Q: What does r²SCAN+rVV10//rev-vdW-DF2 give for the sublimation 1/2 Zn2(C8H18NO)2(Et)2(s) → ZnC10H23NO(g) (C8H18NO has SMILES CC(CC(C)(C)[O-])N(C)C) (molecular crystal, space group P-1, 1 formula unit per primitive cell) (remark: the same calculation in rev-vdW-DF2 missed its lab check on differences between like compounds)?
A: The static sublimation energy (no vibrations) is 166.4 kJ/mol and the sublimation enthalpy at 298 K is 162.6 kJ/mol.

Q: What does PBEsol on rescaled r²SCAN geometries give for a free-standing 0.58 nm diameter [100] nanowire of TiSi2 [Fddd] (with a the shortest axis and c the longest, 9 atoms per repeat, as Ti3Si6) (remark: not checked against measurements; partly reconstructed from the ideal cut)?
A: The excess energy over the bulk crystal (0 K) is 1.276 eV/atom and the excess energy per nominal surface area (0 K) is 2.13 J/m².

Task: estimate the transition-state theory on rev-vdW-DF2//r²SCAN+rVV10 result for the reaction HfCp(OMe)3 → C8H13HfO3* + H* (by C-H scission; HfCp(OMe)3 = (cyclopentadienyl)trimethoxohafnium) at a full inhibitor layer of acetylacetone (enol) (bound by Hacac → C5H7O2* + ½ H2; 2.7 per nm²), less one molecule per cell, on clean W(110) (1.48 nm² cell, gas at 10 Pa) (remark: not checked against measurements; from a constrained structure, not a true saddle; with estimated vibrations).
Answer: Arrhenius activation energy of the reaction from the adsorbed state (250 °C) 1.02 eV, log10 of the rate constant of the reaction from the adsorbed state in s⁻¹ (250 °C) 3.3 and log10 of the reaction probability per collision (250 °C) -1.6

Task: estimate the rev-vdW-DF2 result for CF₂/Rh(211).
Answer: net Bader charge on the adsorbate -0.28 e, work function change on adsorption (one adsorbate per 1.07 nm²) 0.30 eV and highest harmonic wavenumber of the adsorbate 1034 cm-1

Task: estimate the ωB97M-V//ωB97X-D3(BJ) result for the gas-phase dissociation GeHMeCl⁺ → GeHMe + Cl⁺ (remark: not checked against measurements).
Answer: dissociation energy at 0 K 8.67 eV

Task: estimate the r2SCAN result for In-Lu co-doped wurtzite AlN with 4.17% In and 4.17% Lu on the cation sites (stress-free, one quasi-random Al44In2Lu2N48 cell, single domain) (remark: not checked against measurements).
Answer: piezoelectric constant e33 1.51 C/m², piezoelectric constant e31 -0.60 C/m², piezoelectric constant e15 -0.31 C/m² and piezoelectric constant e31,f of a clamped film -1.07 C/m²

Task: estimate the transition-state theory on HSE06-D3(BJ)//r²SCAN+rVV10 result for the reaction Si3H8(g) → Si3H7* + H* (dissociative adsorption) at the two atoms of one dimer (bare Si and bare Si) on otherwise H-covered Si(001)-2×1 (2.36 nm² cell) (remark: r2SCAN+rVV10 missed its lab check on barriers).
Answer: log10 of the rate constant of crossing the barrier in s⁻¹ (from the adsorbed state, 1000 °C) 11.7

Q: What does PBEsol give for wurtzite ZnO with Be on 8.33% of the cation sites ((0001) film at +2% biaxial strain, one quasi-random Zn44Be4O48 cell) (remark: not checked against measurements)?
A: The lattice constant a is 3.245 Å and the lattice constant c is 5.038 Å.

Task: estimate the HSE06 on r²SCAN geometries result for an O atom (bonded to 3 In; to 3 In and 1 Ga without the defect; 2.08 Å from the defect) at an O vacancy (charge +2; the missing O was bonded to 3 In and 1 Ga; nearest metals In at 2.2 Å, In at 2.3 Å, Ga at 2.3 Å, In at 2.7 Å and In at 3.4 Å) in amorphous InGaZnO4 (cooled at 270 K/ps) (remark: such values missed their lab check; a learned potential made the glass; the structure isn't a minimum in HSE06).
Answer: quadrupole coupling C_Q of ¹⁷O 6.25 MHz

Q: What does rev-vdW-DF2//PBE0-D3(BJ) give for the gas-phase reaction CH3NHCN → CH3 + NHCN?
A: The reaction enthalpy at 298 K is 304.4 kJ/mol.

Task: estimate the HISS result for N occupying the oxygen site in amorphous 4:1:1 In-Ga-Zn oxide (at an O site originally bonded to Ga at 1.98 Å, In at 2.11 Å, In at 2.23 Å, In at 2.43 Å) (remark: a learned potential made the glass; not checked against measurements, and a related check on crystals missed; a single hole may be bound too weakly; one site in one model).
Answer: transition level below conduction band (+1/0) 1.05 eV, transition level below conduction band (0/-1) 0.86 eV, transition level above valence band (+1/0) 2.21 eV and transition level above valence band (0/-1) 2.39 eV

Q: What does r2SCAN give for an interstitial Na atom (Naᵢ) in cubic CeO₂ (remark: this charge state isn't settled)?
A: The distance from the Na atom to its nearest neighbour, O (charge 0) is 2.35 Å.

Task: estimate the LDA result for tetragonal P42/nmc ZrO₂ with Ce substituting 6.25% of the cations (clamped to the polar phase's (001) plane at -2% biaxial strain, in its own lowest orientation, one quasi-random Zr30Ce2O64 cell) (remark: not checked against measurements).
Answer: shortest edge of the pseudocubic cell 4.942 Å, middle edge of the pseudocubic cell 5.087 Å and longest edge of the pseudocubic cell 5.124 Å

Task: estimate the PBEsol result for perovskite-phase CaTiO₃ with Y occupying 2 of the Ca sites and Al occupying 2 of the Ti sites in 8 formula units (one quasi-random cell, stress-free, space group P1, pseudocubic axes a ≤ b ≤ c) (remark: the same calculation in r2SCAN+rVV10 missed its lab check; the perovskite cell's tilts and polarity may come from its cation order; the cell is polar, so this may be a frozen ferroelectric's response).
Answer: soft-mode frequency along a 110 cm-1, soft-mode frequency along b 182 cm-1, soft-mode frequency along c 123 cm-1, soft-mode share of the ionic permittivity along a 0.35, soft-mode share of the ionic permittivity along b 0.27 and soft-mode share of the ionic permittivity along c 0.23

Q: What does rev-vdW-DF2//r²SCAN+rVV10 give for AlMe2Cl adsorbed on bare anatase TiO2(101) (coverage 0.86 per nm², intact) (remark: not checked against measurements; counts from the monomer, though the vapour can be largely dimers)?
A: The adsorption energy (negative if bound) is -1.81 eV.

Q: What does LAK on r²SCAN geometries give for an In atom (bonded to 4 O and 1 H; to 5 O without the defect; 1.86 Å from the defect) at an O vacancy holding two H (charge +2; as one H on metal and a hydroxyl; the missing O was bonded to 2 In and 2 Zn; nearest metals In at 2.0 Å, Zn at 2.1 Å, In at 2.7 Å, Zn at 3.3 Å and Zn at 3.4 Å) in amorphous In-Zn-O with In:Zn = 2:1 (remark: such values missed their lab check, which had only other elements; a learned potential made the glass)?
A: The quadrupole coupling C_Q of ¹¹⁵In is 250 MHz.

Q: What does PBEsol give for Al,Sc-codoped t-HfO₂ (P42/nmc) with 3.12% Al and 3.12% Sc on the cation sublattice and 1.56% of O sites vacant for charge compensation (stress-free, one quasi-random Hf30AlScO63 cell) (remark: the same calculation in r2SCAN+rVV10 missed its lab check; the tetragonal cell is distorted, and is tetragonal only on average)?
A: The energy relative to the polar Pca21 phase is 25.6 meV per formula unit.

Task: estimate the r2SCAN result for an O atom (bonded to 1 Ga and 2 Zn; 3.91 Å from the defect) at an O vacancy holding two H (charge 0; as two H on metals; the missing O was bonded to 1 Ga and 3 Zn; nearest metals Zn at 1.6 Å, Ga at 1.9 Å, Zn at 1.9 Å, Zn at 3.0 Å and Zn at 3.2 Å) in amorphous Ga-Zn-O with Ga:Zn = 1:2 (remark: such values missed their lab check; a learned potential made the glass).
Answer: quadrupole coupling C_Q of ¹⁷O 4.38 MHz and field-gradient asymmetry η 0.59

Task: estimate the transition-state theory on HSE06-D3(BJ)//r²SCAN+rVV10 result for the reaction O-H* + SnCl4 → O-SnCl3* + HCl on amorphous SiO2 with 4.1 OH per nm² (1.45 nm² cell, gas at 10 Pa) (remark: r2SCAN+rVV10 missed its lab check on sticking probabilities; a lower path may exist; one patch of a glass that a learned potential made; the slab has a lower form).
Answer: Arrhenius activation energy of the reaction from the adsorbed state (250 °C) 0.73 eV, log10 of the rate constant of the reaction from the adsorbed state in s⁻¹ (250 °C) 4.7, log10 of the reverse rate constant in s⁻¹ (250 °C) 10.9 and log10 of the reaction probability per collision (250 °C) -4.6

Task: estimate the r²SCAN+rVV10 result for the reaction phenol → OPh* + H* (by O-H scission) on amorphous Al₂O₃ with 7.2×10¹⁴ OH/cm² (1.11 nm² cell) (remark: this method missed its lab check on barriers; a lower path may exist; includes a surface proton's move; one patch of a glass that a learned potential made; the slab has a lower form).
Answer: activation barrier (from the adsorbed state) 0.80 eV

Task: estimate the one-shot HSE06 on r²SCAN+rVV10 orbitals and geometries result for a freestanding (011)-oriented monoclinic Hf₀.₅Zr₀.₅O₂ (P21/c) thin film with a thickness of 4 cation layers (Hf and Zr in alternate planes, bare) (remark: not checked against measurements; the k-mesh can miss a band edge).
Answer: electron affinity (from the bulk band edge, mean of both faces) 1.63 eV

Q: What does LAK on r²SCAN geometries give for an In atom (bonded to 6 O; 3.59 Å from the defect) at an O vacancy holding two H (charge +2; as one H on metal and a hydroxyl; the missing O was bonded to 2 In and 2 Zn; nearest metals Zn at 2.0 Å, In at 2.1 Å, In at 2.6 Å, Zn at 3.0 Å and Zn at 3.0 Å) in amorphous In-Zn-O with In:Zn = 1:2 (remark: such values missed their lab check, which had only other elements; a learned potential made the glass)?
A: The quadrupole coupling C_Q of ¹¹⁵In is 116 MHz.

Q: What does harmonic transition-state theory on r²SCAN+rVV10//rev-vdW-DF2 give for the splitting of adsorbed SiIN(CH₃)₂ into adsorbed SiN(CH₃)₂ and one iodine adatom on the silicon-terminated (101̄1) plane of hexagonal MoSi₂ (remark: the same calculation in rev-vdW-DF2 missed its lab check on barriers; the surface itself rearranges; the saddle has no imaginary mode on a rigid slab)?
A: The log10 of the backward rate constant in s⁻¹ (300 °C, per site at unit coverages) is 2.2.

Q: What does r2SCAN give for an extra F atom in amorphous Ti42Si8N50 (in one cell, at the highest saddle of the easiest endless path, with nearby atoms Ti 1.97, Ti 2.01, N 2.15, N 2.25 Å away) (remark: a learned potential made the glass)?
A: The imaginary vibrational frequency of F in the fixed host (lowest of three modes) is 190 cm⁻¹, the vibrational frequency of F in the fixed host (middle of three modes) is 444 cm⁻¹ and the vibrational frequency of F in the fixed host (highest of three modes) is 537 cm⁻¹.